DFT results

HSE gives Ge$_2$Si in P2/m, monoclinic a minimum interatomic distance excluding H atoms of 2.357 angstrom. GGA-PBEsol predicts that the (0 0 1) GeSi surface in C2/m, monoclinic (H-capped slab of thickness 13.4 Å) has a minimum interatomic distance excluding H atoms of 2.346 angstrom.